With DFT (PBEsol), we obtain for C diffusion along the Σ5 (001) twist GB in fcc Ir (remark: the same calculation in r2SCAN missed its lab check) a ΔE for moving the solute from its most stable bulk Ir site to the segregation site (negative = downhill) of -1.06 eV.